Na3As-type sodium antimonide, tin incorporated on the antimony sublattice, 1 of 6 replaced by GGA-PBEsol -> net spin moment of the cell 0.998 μB, largest spin moment on one atom 0.209 μB
orthorhombic Ti₃SnO₈ (No. 71), nitrogen incorporated on the oxygen sublattice (site 1 of 3), x_N = 12.5% by r2SCAN meta-GGA -> net spin moment of the cell 1 μB, largest spin moment on one atom 0.662 μB
hexagonal NaSnP (No. 186), neutral interstitial phosphorus, 24-atom simulation cell by DFT-LDA (remark: doubtful) -> net spin moment of the cell 0.423 μB, largest spin moment on one atom 0.080 μB
CdMg3O4 (Pm), neutral Cd vacancy, 32-atom cell by GGA-PBEsol -> net spin moment of the cell 2 μB, largest spin moment on one atom 0.319 μB
beta-indium monoselenide, neutral indium on the selenium site, 32-atom simulation cell by PBE+D3(BJ) (remark: doubtful) -> net spin moment of the cell 0.344 μB, largest spin moment on one atom 0.044 μB
monoclinic GaAlO₃, titanium incorporated on the gallium sublattice, x_Ti = 16.7% by GGA-PBEsol -> net spin moment of the cell 0.957 μB, largest spin moment on one atom 0.804 μB
triclinic In₂Ga₃Al₂As₇ (No. 1), nickel incorporated on the gallium sublattice (site 3 of 3), 1 of 6 replaced by GGA-PBEsol (remark: doubtful) -> net spin moment of the cell 0.221 μB, largest spin moment on one atom 0.094 μB
jadeite (NaAlSi₂O₆) (No. 15), neutral vacancy on the aluminum sublattice, 40-atom simulation cell by RPBE -> net spin moment of the cell 3 μB, largest spin moment on one atom 0.454 μB
antiperovskite Y₃TlC, neutral yttrium on the thallium site, 40-atom simulation cell by TPSS -> net spin moment of the cell 3.965 μB, largest spin moment on one atom 0.745 μB
monoclinic Pb₂WMoO₈ (No. 5), indium incorporated on the lead sublattice (site 1 of 2), 1 of 4 replaced by GGA-PBE -> net spin moment of the cell 1 μB
tetragonal strontium gallium tantalate (No. 87), fluorine incorporated on the oxygen sublattice (4-fold site), 1 of 18 replaced by GGA-PBEsol (remark: doubtful: the moment doesn't fit the electron count, so bands are partly filled on this k-mesh) -> net spin moment of the cell 0.855 μB, largest spin moment on one atom 0.229 μB
alpha-Si3N4 (P31c), neutral N vacancy (site 1 of 4), 28-atom cell by PBE+D3(BJ) -> net spin moment of the cell 1 μB, largest spin moment on one atom 0.206 μB
InGaAl4As6 (P2), Sn substituting for As (next to 4 Al), 1 in 12 by DFT-LDA (remark: doubtful) -> net spin moment of the cell 0.000 μB, largest spin moment on one atom 0.000 μB
carbon, lithium substitutional in a sheet, x_Li = 3.12% by GGA-PBEsol (remark: doubtful: the moment doesn't fit the electron count, so bands are partly filled on this k-mesh) -> net spin moment of the cell 1.445 μB, largest spin moment on one atom 0.246 μB
tetragonal manganese(II,III) oxide (No. 141), zinc incorporated on the manganese sublattice (site 1 of 2), x_Zn = 8.33% by GGA-PBE (remark: not the ground state) -> net spin moment of the cell 47 μB, largest spin moment on one atom 3.779 μB
orthorhombic sodium chromate (No. 63), neutral lithium interstitial, 28-atom simulation cell by r2SCAN meta-GGA -> net spin moment of the cell 1 μB, largest spin moment on one atom 0.623 μB